| Crystal | Space group | Case | Method | Distance from the K atom to its nearest neighbour, Sb (charge 0) [Å] | Displacement of the K atom from the lattice site (charge 0) [Å] | Distance from the K atom to its nearest neighbour, Sb (charge -1) [Å] | Displacement of the K atom from the lattice site (charge -1) [Å] | Distance from the K atom to its nearest neighbour, Sb (charge -2) [Å] | Displacement of the K atom from the lattice site (charge -2) [Å] |
|---|---|---|---|---|---|---|---|---|---|
| AlGaSb$_{2}$ | P$\bar{4}$m2, No. 115 | potassium incorporated on the aluminum sublattice (K$_\text{Al}$), ordered phase of the alloy | DD-RSH-CAM | 3.01 | 1.33 | 3.00 | 1.15 | 3.08 | 1.23 |